First-principles data

1. hexagonal Ta2VMn3 (space group No. 194): MACE-MPA-0 (machine-learned potential) C44 42.07 GPa, VRH Poisson's ratio 0.379, isotropic aggregate VP 5.037 km/s, shear sound speed (polycrystalline) 2.226 km/s, θD from the mean sound velocity 313.7 K
2. tetragonal Mn4IrRhSi2 (space group No. 115): PET-OMat-S (machine-learned potential) C44 123.3 GPa, VRH Poisson's ratio 0.311, isotropic aggregate VP 6.464 km/s, shear sound speed (polycrystalline) 3.387 km/s, θD from the mean sound velocity 489.2 K